DFT results

Formula & Space group & Method & Remark & Relative energy E_rel (reference: P21/c structure) [meV atom⁻¹] \\
\hline
gold monosulfide & Fm-3m, #225 & HSE06+D3(BJ) & doubtful: it includes the strain energy of another functional's geometry & 246.4 \\
YTaN2O & P3221 & MACE-MPA-0 (machine-learned potential) & - & 88.96 \\
tetracyanoethylene & P-43m, #215 & r2SCAN+D4 & doubtful: it includes the strain energy of another functional's geometry & -298.5 \\
PtZnLa2O6 & R-3, #148 & vdW-DF-cx & doubtful: it includes the strain energy of another functional's geometry & 9.16 \\